DFT results

crystal & space group & case & method & V/N [Å^3/atom] \\
\hline
orthorhombic Sc$_2$InAl$_2$N$_5$ & Immm, No. 71 & -1.5% uniaxial strain along [100] & GGA-PBEsol & 10.4 \\